DFT results

With HSE06-D3(BJ)//r2SCAN+rVV10 with a ωB97M-V cluster correction, we obtain for the etch step (*O)2SiF2 + HF(g) + NH3(g) → (*O)SiF3 + *OH + NH3(g) (HF breaking the Si-O back bond, with NH3 as the proton's relay; once the site has reacted with 1 HF) on a-SiO$_2$ slab carrying 1.4 free OH per nm² of surface (central Si with r(Si–F) = 1.58, 1.58 Å and r(Si–O) = 1.59, 1.61 Å before reaction, scissile bond 1.59 Å, A$_{cell}$ = 1.45 nm²) (remark: r2SCAN+rVV10 missed its lab check on barriers; a barrierless path may exist; one patch of a glass that a learned potential made; one site of one small amorphous model; other bonds change too; the saddle may be that of another motion; the surface is metastable, as it has a lower form) an E$_{act}$ (from an intermediate) of 0.70 eV and a saddle-point energy relative to the separated-reactant asymptote of -0.83 eV.
With r2SCAN+rVV10, we obtain for the etch step (*Si)2SiCl2 + Cl(g) → (*Si)SiCl3 + *Si• (Cl• breaking the Si-Si back bond; once the site has reacted with 1 Cl2) on Si(111) whose top-layer Si atoms each carry one Cl (cell area 1.15 nm²) (remark: this method missed its lab check on barriers; an adsorbed atom starts beneath the surface; includes the strain of a crowded layer; semilocal DFT tends to lower or remove radicals' barriers) an intrinsic activation energy (relative to the adsorbed reactant) of 0.28 eV.
Calculations on the etch step (*Ge)SiH2(OH) + HF(g) → *GeH + SiH2F(OH)(g) (HF breaking the last Si-Ge back bond) on slab of Ge(111) whose top-layer atoms are each capped with one H (in-plane cell area of 1.25 nm²) with HSE06-D3(BJ)//r2SCAN+rVV10 (remark: r2SCAN+rVV10 missed its lab check on barriers) yield an energy barrier from the adsorbed reactants to the transition state of 1.65 eV, a saddle-point energy relative to the separated-reactant asymptote of 1.25 eV and an activation energy of the reverse reaction starting from the adsorbed products of 2.38 eV.